Simulation summary

Compound	Case	Theory	Remark	Result
organosilicate glass (SiCOH) with CH3/Si = 1/3 (Si$_{30}$C$_{10}$O$_{55}$H$_{30}$ model)	reaction Si-O + CH3OH → Si-OCH3 + H-O of one molecule with one Si-O bond, before reaction, molecule adjacent to a single bond of length 1.62 Å selected for low TS energy, target Si bound to 4 O, departing O bound to 2 Si with a bond angle of 122°	r²SCAN+rVV10	the glass is a bond-switching model	distance from the attacked Si to the leaving O 1.62 Å; distance from the attacked Si to the molecule's O 5.58 Å; distance from the molecule's O to the transferred H 0.97 Å; distance from the leaving O to the transferred H 5.22 Å
amorphous La2Si2O7	reaction Si-O + H2S → Si-SH + H-O of one molecule with one Si-O bond, at one 1.66 Å bond picked as typical, with the attacked Si bonded to 4 O, and the leaving O to 2 Si at an angle of 118° to the bond, with the molecule beside it, before it reacts	r²SCAN+rVV10	a learned potential made the glass; other bonds change too	distance from the attacked Si to the leaving O 1.64 Å; distance from the attacked Si to the molecule's S 3.30 Å; distance from the molecule's S to the transferred H 1.35 Å; distance from the leaving O to the transferred H 3.41 Å